DFT results

Cl/Si(100)-(2×1) with Cl-Si-Si-Cl dimers, etch step Cl2(g) → Cl (on the site's neighbour Si) + Cl (on the site's own Si), with the surface's Si-Si parted (the first reaction of Cl2 near the Si-O back bond of (*O)(*Si)(*SiCl)SiCl; O inserted in one of its back bonds), 1.18 nm² cell
functional: r2SCAN+rVV10
remark: so low a frequency is only rough
lower bound on the imaginary frequency of the transition state: 101 cm⁻¹

α-quartz SiO2(0001) slab at a geminal hydroxyl coverage of 9.7 OH/nm², etch step (*O)2SiF2 + H2O(g) + H2O(g) → (*O)SiF2(OH) + *OH + H2O(g) (H2O breaking the Si-O back bond, with a second H2O as the proton's relay), 1.44 nm² cell
functional: r2SCAN+rVV10
lower bound on the imaginary frequency of the transition state: 238 cm⁻¹